DFT results

AgHg2BS4 in Pmn21 by DFT-r2SCAN => vibrational frequency with the highest IR intensity 596 cm⁻¹, absolute infrared intensity of the most intense band 516 km/mol, total infrared intensity 2968 km/mol, maximum polar-mode LO frequency ω_LO 632 cm⁻¹
CoSO₄ (cobalt sulphate) in Cmcm by r2SCAN+U and HSE06 => vibrational frequency with the highest IR intensity 1002 cm⁻¹, absolute infrared intensity of the most intense band 1262 km/mol, total infrared intensity 4141 km/mol, maximum polar-mode LO frequency ω_LO 1254 cm⁻¹
hexagonal TlNiF3 in P63/mmc by r2SCAN+U and HSE06 => vibrational frequency with the highest IR intensity 406 cm⁻¹, absolute infrared intensity of the most intense band 322 km/mol, total infrared intensity 1209 km/mol, maximum polar-mode LO frequency ω_LO 479 cm⁻¹
PaOBr₃ (protactinium oxytribromide) in C2/m by r2SCAN+rVV10 and r2SCAN => vibrational frequency with the highest IR intensity 339 cm⁻¹, absolute infrared intensity of the most intense band 1683 km/mol, total infrared intensity 2677 km/mol, maximum polar-mode LO frequency ω_LO 538 cm⁻¹
NaBiF₆ (sodium hexafluorobismuthate) in R-3 by DFT-r2SCAN => vibrational frequency with the highest IR intensity 550 cm⁻¹, absolute infrared intensity of the most intense band 435 km/mol, total infrared intensity 1115 km/mol, maximum polar-mode LO frequency ω_LO 598 cm⁻¹
sodalite-type Na₄Ga₃Ge₃O₁₂Cl by DFT-r2SCAN => vibrational frequency with the highest IR intensity 779 cm⁻¹, absolute infrared intensity of the most intense band 4976 km/mol, total infrared intensity 10344 km/mol, maximum polar-mode LO frequency ω_LO 854 cm⁻¹
Y₄Al₄O₁₁ in Pm by DFT-r2SCAN => vibrational frequency with the highest IR intensity 431 cm⁻¹, absolute infrared intensity of the most intense band 2065 km/mol, total infrared intensity 17889 km/mol, maximum polar-mode LO frequency ω_LO 750 cm⁻¹
YAgS₂ in Pnma by DFT-r2SCAN => vibrational frequency with the highest IR intensity 244 cm⁻¹, absolute infrared intensity of the most intense band 464 km/mol, total infrared intensity 1781 km/mol, maximum polar-mode LO frequency ω_LO 347 cm⁻¹